compound & space group & method & V/N [Å³/atom] \\
\hline
FeIr3 & Pm-3m & MACE-MPA-0 (machine-learned potential) & 14.0 \\
Fe9Al2Ga & P-3m1 & MACE-MPA-0 (machine-learned potential) & 12.0 \\